DFT results

DFT-HSE06 predicts that Ag₄Ba₃CaF₄Se₂Te₂ (I4mm, #107) has a calculated band-gap energy of 1.95 eV.
DFT-r2SCAN predicts that Cs₂F₆Tc (P-3m1, #164) (under +2.25% shear between [1-100] and [0001]) has a calculated band-gap energy of 0.00 eV.